Task: estimate the DFT (PBE) result for molybdenum oxide (MoO3) (P4/nmm).
Answer: E_f -1.93 eV atom⁻¹
Experiment gives MoO3 (Pnma) a formation enthalpy of -176.5 kcal/mol, or -1.913 eV/atom (291 K).

Q: What does rev-vdW-DF2 give for a free-standing 2D crystal of HfSnS2Se2 (Pm) (1-layer) (remark: doubtful: it includes the strain energy of another functional's geometry)?
A: The E_f is -0.86 eV atom⁻¹.

Task: estimate the MACE-MPA-0 (machine-learned potential) result for ordered Al0.25In0.75 (Pm-3m).
Answer: E_f 0.12 eV atom⁻¹

Task: estimate the MACE-MPA-0 (machine-learned potential) result for TaMo3Ge4Si4 (I4mm).
Answer: E_f -0.30 eV atom⁻¹

Task: estimate the rSCAN result for a free-standing 2D crystal of Bi6Te6Se2S (remark: doubtful: it includes the strain energy of another functional's geometry).
Answer: E_f -0.32 eV atom⁻¹

Q: What does MACE-MPA-0 (machine-learned potential) give for a sheet of SnPtSeS3?
A: The E_f is -0.37 eV atom⁻¹.

Q: What does optB88-vdW give for HfZrTi6N8 (P2/m)?
A: The E_f is -1.95 eV atom⁻¹.

Q: What does DFT (PBEsol) give for Na2WO4 (Fd-3m)?
A: The E_f is -2.17 eV atom⁻¹.
In experiments on it, the formation enthalpy is -1541.8 kJ/mol, or -2.2828 eV/atom (cubic, 298 K).

Q: What does PBE+D3(BJ) give for potassium silver telluride (KAgTe) (P4/nmm) (remark: doubtful: it includes the strain energy of another functional's geometry)?
A: The E_f is -0.63 eV atom⁻¹.

Task: estimate the DFT (PBEsol) result for ordered In0.5Ga0.5AlSe3 (R3).
Answer: E_f -0.61 eV atom⁻¹

Task: estimate the r2SCAN meta-GGA result for ordered Mg0.25Cd0.25Zn0.25Hg0.25Te (Aem2).
Answer: E_f -0.59 eV atom⁻¹

Q: What does PET-OMAD-S (machine-learned potential) give for vanadium silicide (VSi2) (Fddd)?
A: The E_f is -0.58 eV atom⁻¹.
As measured, VSi2 (P6222) has a formation enthalpy of -122 kJ/mol (298 K, Knudsen effusion mass spectrometry).

Task: estimate the vdW-DF-cx result for a free-standing 2D crystal of Bi4InSbTe9 (Cm) (1-layer) (remark: doubtful: it includes the strain energy of another functional's geometry).
Answer: E_f -0.14 eV atom⁻¹

Task: estimate the DFT (PBE) result for scandium aluminum oxide (ScAlO3) (R3c).
Answer: E_f -3.21 eV atom⁻¹

Q: What does DFT-LDA give for a sheet of HfSTe (P3m1) (1 layer) (remark: doubtful: it includes the strain energy of another functional's geometry)?
A: The E_f is -1.19 eV atom⁻¹.

Q: What does PET-OMat-S (machine-learned potential) give for lithium silver tantalum telluride (LiAgTa2Te6) (C2/m)?
A: The E_f is -0.33 eV atom⁻¹.

Task: estimate the DFT (PBEsol) result for Mg6SeTe5 (P-3m1).
Answer: E_f -0.88 eV atom⁻¹

Task: estimate the rev-vdW-DF2 result for a free-standing 2D crystal of ordered SnS0.5Se0.5 (Pmc2_1) (1-layer).
Answer: E_f -0.39 eV atom⁻¹

Q: What does PET-OMAD-S+D3(BJ) (machine-learned potential) give for ordered W0.5Mo0.5Te0.25S0.75Se (Pm)?
A: The E_f is -0.73 eV atom⁻¹.

Q: What does DFT (PBE) give for B-Nb2O5 (remark: doubtful: it includes the strain energy of another functional's geometry)?
A: The E_f is -2.69 eV atom⁻¹.
As measured, Nb2O5 (phase not stated) has a formation enthalpy of -1901 kJ/mol, or -2.815 eV/atom (298 K).

Q: What does DFT (PBEsol) give for ordered Cd0.8Zn0.2Se (Cm)?
A: The E_f is -0.58 eV atom⁻¹.

Q: What does DFT-LDA give for ZrTa3C4 (Pm-3m) (remark: doubtful: it includes the strain energy of another functional's geometry)?
A: The E_f is -0.77 eV atom⁻¹.

Q: What does r2SCAN meta-GGA give for ordered Ga0.5Al0.5Sb (P3m1) (remark: doubtful: it includes the strain energy of another functional's geometry)?
A: The E_f is -0.23 eV atom⁻¹.

Task: estimate the rev-vdW-DF2 result for Bi3TeSe2 (P3m1).
Answer: E_f -0.29 eV atom⁻¹